Computed values

TlCaBiO4 (Imma) / r2SCAN meta-GGA / mean Bader basin volume (Tl) 16.2 Å³ / mean Bader basin volume (Ca) 14.7 Å³ / mean Bader basin volume (Bi) 17.9 Å³ / mean Bader basin volume (O) 16.8 Å³
monoclinic Ca2RhGa2 (C2/m) / r2SCAN meta-GGA / mean Bader basin volume (Ca) 15.2 Å³ / mean Bader basin volume (Rh) 26.3 Å³ / mean Bader basin volume (Ga) 27.1 Å³
Cs2TaI4Cl2 (C2/m) / r2SCAN+rVV10 / mean Bader basin volume (Cs) 38.4 Å³ / mean Bader basin volume (Ta) 14.5 Å³ / mean Bader basin volume (I) 48.1 Å³ / mean Bader basin volume (Cl) 32.1 Å³
tetragonal Ni4RhZn5 (P4/mmm) / r2SCAN meta-GGA / mean Bader basin volume (Ni) 12.1 Å³ / mean Bader basin volume (Rh) 15.9 Å³ / mean Bader basin volume (Zn) 11.0 Å³
rhombohedral K2Pd3Ag (R-3m) / r2SCAN meta-GGA / mean Bader basin volume (K) 17.6 Å³ / mean Bader basin volume (Pd) 22.6 Å³ / mean Bader basin volume (Ag) 21.5 Å³
tetragonal TiNi12Ga3 (P4/mmm) / r2SCAN meta-GGA / mean Bader basin volume (Ti) 8.8 Å³ / mean Bader basin volume (Ni) 11.4 Å³ / mean Bader basin volume (Ga) 11.0 Å³
orthorhombic V6Mo5Sb (Immm) / r2SCAN meta-GGA / mean Bader basin volume (V) 10.9 Å³ / mean Bader basin volume (Mo) 17.9 Å³ / mean Bader basin volume (Sb) 21.5 Å³
orthorhombic Ti8MoGa2 (Immm) / r2SCAN meta-GGA / mean Bader basin volume (Ti) 13.6 Å³ / mean Bader basin volume (Mo) 27.0 Å³ / mean Bader basin volume (Ga) 24.6 Å³
tetragonal Ba2Pd3CuSn4 (P-4m2) / r2SCAN meta-GGA / mean Bader basin volume (Ba) 26.2 Å³ / mean Bader basin volume (Pd) 24.1 Å³ / mean Bader basin volume (Cu) 18.3 Å³ / mean Bader basin volume (Sn) 25.0 Å³
Hf6CoCu (I4/mmm) / r2SCAN meta-GGA / mean Bader basin volume (Hf) 19.4 Å³ / mean Bader basin volume (Co) 19.0 Å³ / mean Bader basin volume (Cu) 18.1 Å³
monoclinic ordered Ba3AsSe0.5S0.5 (P2_1/c) / r2SCAN+rVV10 / mean Bader basin volume (Ba) 34.4 Å³ / mean Bader basin volume (As) 50.5 Å³ / mean Bader basin volume (Se) 40.2 Å³ / mean Bader basin volume (S) 35.0 Å³
monoclinic BaPt2BiAs (P2_1/m) / r2SCAN meta-GGA / mean Bader basin volume (Ba) 26.1 Å³ / mean Bader basin volume (Pt) 25.4 Å³ / mean Bader basin volume (Bi) 26.5 Å³ / mean Bader basin volume (As) 21.2 Å³